Within DD-RSH-CAM, a Zn dopant on a Ta site (ZnTa) in double perovskite TaAlSr$_2$O$_6$ (1 out of 4) (remark: doubtful) is found to have a net spin magnetic moment per cell of 3 μB.
Within MACE-MPA-0+D3(BJ) (machine-learned potential), a sheet of HfZrS2Te2 in P2/m (3 layers) is found to have a cleavage energy of 0.37 J/m2.
Within vdW-DF3-opt2, a Bi$_4$Y$_3$Ca(010) slab in P2/c, #13 (film thickness 8.8 Å) (remark: doubtful: it includes the strain energy of another functional's geometry) is found to have a surface energy γ of 0.85 J/m2.
Within PBEsol, a K dopant on a Ba site (KBa) in SrBa$_4$B$_3$N$_6$ in Im-3m, #229 (1 out of 8) is found to have a density of states within about 0.4 eV of the Fermi energy of 0.359 states/eV per atom.
TaScN$_2$ in P6$_3$/mmc, #194 was studied in r2SCAN, where its density of states within about 0.2 eV of the Fermi energy equals 0.016 states/eV per atom.
Within PBEsol, Ag$_2$CuSc$_3$Se$_6$ in P-31m, #162 (remark: doubtful: the gap is so narrow that the bands may be inverted) is found to have a hole conductivity effective mass (directional harmonic mean) of 0.229 m_e.
Within HISS, the (100) surface of FePt2Ni in I-4m2 (5.6 Å film) is found to have a calculated bandgap energy of 0.00 eV.
An As dopant on a Sn site (AsSn) (site 2 of 4) in Sn$_7$Ru$_2$La$_3$ in P2/m, #10 (1 out of 14) was studied in r2SCAN, where its unit cell dimension a equals 4.720 Å, its lattice constant b equals 4.686 Å, its c-axis length equals 14.07 Å, its average distance from the dopant atom to the nearest neighboring atom equals 2.395 Å and its relative change in volume per atom equals -1.437 %.
Within PBEsol, a (110) film of Ta3In (about 7 Å thick) is found to have a work function Φ of 4.80 eV.
Within LDA, Te substituting for I (site 3 of 3) in Ti2BrI5 in Amm2 (1 in 20) (remark: doubtful: differences from other cells or methods may come from unequal k-meshes, smearings or other settings) is found to have a net spin magnetic moment per cell of 2.998 μB and a maximum local spin moment of 0.618 μB.
Within r²SCAN+D3(BJ), a two-dimensional (2D) nanosheet of ordered GaSe$_{0.5}$S$_{0.5}$ in R3m, #160 (1L) (remark: doubtful) is found to have an ionization energy of 6.35 eV.
Within LDA, NiCoB in Fdd2, #43 is found to have a density of states within about 0.4 eV of the Fermi energy of 0.884 states/eV per atom.
Within PBEsol, Sr3As2 in P-3m1 is found to have a C13 of 29.60 GPa, a C33 of 34.95 GPa, a C44 of 28.86 GPa, a VRH Poisson's ratio of 0.292, a polycrystalline longitudinal sound velocity of 3.721 km s⁻¹ and a polycrystalline shear wave velocity of 2.018 km s⁻¹.
Al$_2$TaTi$_3$C$_2$ in P3m1, #156 was studied in HSE06, where its density of states within about 0.4 eV of the Fermi energy equals 0.264 states/eV per atom.
Within HSE06, a (110)-oriented film of Ru$_2$WSi (thickness: approx. 8 Å, indexing: ordered cell) is found to have a calculated bandgap energy of 0.00 eV.
A two-dimensional (2D) nanosheet of ordered HfS$_{0.25}$Se$_{1.5}$Te$_{0.25}$ in Cm, #8 (number of layers: 2) was studied in r²SCAN+D3(BJ)-ATM, where its electron affinity equals 4.93 eV.
Al$_2$Au$_2$Dy in P4/nmm, #129 was studied in PET-OMat-S (machine-learned potential), where its V/N equals 19.8 Å3/atom.
A (001)-oriented film of In$_2$Mg$_2$Ca$_3$ (thickness t ≈ 10 Å (ordered-cell indices), Ba substitution at the outermost Ca sites) was studied in PBEsol, where its density of states within about 0.2 eV of the Fermi energy equals 0.709 states/eV per atom.
a ZnCrTi$_2$(110) slab in P4/mmm, #123 (film thickness 4.3 Å) was studied in r²SCAN+rVV10, where its density of states within about 0.2 eV of the Fermi energy equals 1.008 states/eV per atom.
Within PBEsol+DMFT, Al$_3$NiCoIr in Amm2, #38 is found to have a maximum PM-phase persistent d-shell moment of 0.334 μB, a max. instantaneous d moment of 1.356 μB and a quasiparticle mass enhancement factor m*/m$_b$ of 1.447.
Within LDA, the neutral Cu interstitial ($\mathrm{Cu_{i}}$) in ZrCl$_2$I$_2$ in P2/c, #13 (30 atoms/cell) (remark: doubtful: a missing or small moment may come from starting with too little spin, or none) is found to have a net spin magnetic moment per cell of 0.003 μB and a maximum local spin moment of 0.002 μB.
A Ru dopant on a Ti site (RuTi) in tetragonal perovskite TiPbO$_3$ (1 out of 8) was studied in CAM-B3LYP, where its calculated largest eigenvalue gap in the neighborhood of the Fermi level equals 5.322 eV, its calculated HOMO-LUMO gap equals 5.322 eV, its net spin magnetic moment per cell equals 2 μB and its maximum local spin moment equals 1.443 μB.
ordered In$_{0.5}$GaAl$_{0.5}$NP in P1, #1 was studied in MACE-MPA-0 (machine-learned potential), where its In$_3$AlN$_2$P$_2$–Ga$_3$AlN$_2$P$_2$ mixing energy (Cm endmembers as reference) equals 16.71 meV per atom.
Within HSE06, ZnAgSc$_4$ in P4/mmm, #123 is found to have a calculated bandgap energy of 0.00 eV.
MoAgLiO$_4$ in I-4, #82 was studied in PBEsol, where its V/N equals 15.4 Å3/atom.
A neutral vacant Zn site (VZn) (site 1 of 2) in Zn$_2$SnCdO$_4$ in Pm, #6 (supercell size: 32 atoms, reference: pure elements) was studied in HSE06+D3(BJ) (remark: doubtful: it includes the strain energy of another functional's geometry), where its energy of formation equals 4.10 eV.
Within HSE06, the (110) surface of NbV4W5 in P4/mmm (8.7 Å film) is found to have a work function Φ of 4.93 eV.
Within r²SCAN+rVV10, a Cr dopant on a Mn site (CrMn) in MnNa$_2$TeO$_6$ in R3, #146 (1 out of 4) is found to have a net spin magnetic moment per cell of 11 μB and a maximum local spin moment of 2.632 μB.
Within r2SCAN, ordered Y$_2$Mg$_3$Si$_{1.5}$Ge$_{0.5}$ in P1, #1 is found to have a density of states within about 0.4 eV of the Fermi energy of 0.451 states/eV per atom and an Y$_2$Mg$_3$Si$_2$–Y$_2$Mg$_3$Ge$_2$ mixing energy (C2/m endmembers as reference) of 1.258 meV per atom.
A Cd dopant on a Ga site (CdGa) in GaIn$_5$TeSe$_5$ in P3m1, #156 (1 out of 4) was studied in rVV10 (remark: doubtful), where its net spin magnetic moment per cell equals 0.318 μB and its maximum local spin moment equals 0.023 μB.
Within r²SCAN+D3(BJ), a neutral vacant I site (VI) (site 1 of 2) in NbOBrI$_2$ in C2, #5 (30 atoms/cell) is found to have an average outward displacement of the defect's nearest neighbors of 0.599 Å and a greatest distance moved by any host atom of 0.622 Å.
A neutral vacant Ge site (VGe) in GaMn$_4$Ge$_3$ in R3, #146 (32 atoms/cell) was studied in r2SCAN, where its density of states within about 0.4 eV of the Fermi energy equals 0.486 states/eV per atom, its electron spin polarization in an energy window around E$_F$ equals -43.89 %, its net spin magnetic moment per cell equals 41.1 μB and its maximum local spin moment equals 3.105 μB.